DFT results

formula  space group  theory  bulk modulus B_0 [GPa]  observed
hcp Mg  -  PBE  38  bulk modulus = 35.6 GPa (hcp, 298 K, annealed)
Cs2AgAsBr6  Fm-3m  WC  30  -
CoCuAl3  P3m1  EAM (force field)  90  -
TiSiC2  P3m1  PET-MAD-S 1.6 (machine-learned potential)  188  -